First-principles data

A freestanding sheet of Mo2TiS3Se3 (Cm, monoclinic) (2L) was studied in rVV10 (remark: doubtful), where its E_vac − E_VBM equals 5.89 eV. A (11-20) slab of WSiC2 (R3m, rhombohedral) (7.7 Å thick) was studied in r2SCAN, where its electronic DOS in a window of about ±0.2 eV centered on the Fermi energy equals 0.364 states/eV per atom. Within r2SCAN+D3(BJ), a freestanding sheet of Mo3S2Se4 (Cm, monoclinic) (2L) (remark: doubtful) is found to have an E_vac − E_VBM of 4.94 eV. A neutral Sc vacancy in AlCuSc2 (P4/mmm, tetragonal) (calculated in a cell of 32 atoms) was studied in HSE06, where its electronic DOS in a window of about ±0.4 eV centered on the Fermi energy equals 0.475 states/eV per atom.